First-principles data

- CdZrSeO6 in P312, no. 149, at the lattice parameters of CdTiSeO6: GW (G₀W₀@r²SCAN) calculated minimum direct energy gap 4.136 eV
- ordered MgS0.25Se0.75 in Pm-3m, no. 221, pressurized to 9 GPa: LDA cell volume per atom 17.1 Å³ per atom
- Nb5AlC2 in P-6m2: PBEsol formation energy per atom -0.43 eV atom⁻¹
- LuScZnIn in I4/mmm, no. 139, -3% equibiaxial strain in (110): SG4 calculated bandgap energy 0.00 eV